DFT results

When a (10-11) slab of AlB<sub>2</sub> [P6/mmm] (10.2 Å slab) is calculated with HISS (remark: doubtful), the work function is 4.3 eV. We ran AM05 on a (110) slab of CrNaK<sub>2</sub>H<sub>6</sub> [Fm-3m] (11.4 Å slab) and found that its largest spin moment on one atom is 2.673 μB.